Computed values

Q: What does r2SCAN give for Au3Li7 [C2/m, no. 12]?
A: The average nearest-neighbor distance at the 12-coordinate Li site is 2.800 Å.

Task: estimate the r2SCAN result for Li9Zn2 [C2/m, no. 12].
Answer: average nearest-neighbor distance at the 12-coordinate Li site 2.921 Å